Computed values

Compound; Symmetry; System; Theory; Mean distance to the nearest neighbour [Å]; Distance between the film's outermost nuclei [Å]; Shortest distance between two atoms [Å]
cubic Mo₂VNb; No. 225; (110) slab, 8.8 Å film; r2SCAN; 2.626; 6.674; 2.561
Sc5PdGa4; P4/mmm; (110) surface, 9.4 Å film; r2SCAN; 2.833; 7.327; 2.634
trigonal Al₃Cu₂Co; No. 156; (112̄0) slab, 8.2 Å film; r2SCAN; 2.432; 7.002; 2.358
monoclinic AuO; No. 14; (110) slab, 14.0 Å film; r2SCAN; 2.011; 12.32; 1.958
hexagonal Ga₂Pd₄LaCa; No. 187; (112̄0) slab, 10.9 Å film; r2SCAN; 2.659; 9.049; 2.519
monoclinic BiIrSb; No. 14; (100) slab, 12.2 Å film; r2SCAN; 2.625; 10.38; 2.527
tetragonal Zn₃YCa₂; No. 123; (110) slab, 7.6 Å film; r2SCAN; 3.039; 5.312; 2.943
tetragonal Fe₄RuZr₅; No. 123; (101) slab, 9.3 Å film; PBEsol; 2.629; 8.570; 2.551